| Formula | Space group | Theory | Result |
|---|---|---|---|
| Hg₂InNbO₆ | #148 | r2SCAN | theoretical density 9.13 g/cm³; decomposition energy (negative if stable) 72 meV per atom; cohesive energy E_c 4.28 eV per atom |
| Ca₃MoRe₄O₂₀ | #9 | r2SCAN | total magnetic moment per atom 0.00 μB/atom |